First-principles data

formula & space group & system & theory & theoretical band gap [eV] \\
\hline
BaIn4As2 & C2/m & - & WC & 0.00 \\
ordered Sn0.5Si1.5O3 & R3 & R3 configuration, 46% heteroatomic pairs & hybrid DFT (HSE06) & 2.58 \\